Computed values

* Pt$_{3}$S$_{2}$Se$_{2}$Te$_{2}$ (P3m1), +3% [11$\bar{2}$0] uniaxial strain, lateral dimensions fixed: rev-vdW-DF2 E$_{strain}$ 9.420 meV atom⁻¹, σ$_{uniaxial}$ (tensile > 0) 4.725 GPa
* Sn$_{5}$STe$_{4}$ (Imm2), ε$_{biax}$ = +3% in the (100) plane, all other strains zero: r2SCAN E$_{strain}$ 12.27 meV atom⁻¹, average in-plane stress (tensile positive) 1.903 GPa
* Sr2IrInO6 (C2/m), +0.75% biaxial strain in the (001) plane: MACE-MPA-0 (machine-learned potential) E$_{strain}$ 0.871 meV atom⁻¹, average in-plane stress (tensile positive) 1.364 GPa
* MgZn4Se4Te (Imm2), -3.6% biaxial strain in the (001) plane, other dimensions held: PBEsol E$_{strain}$ 27.96 meV atom⁻¹, average in-plane stress (tensile positive) -5.397 GPa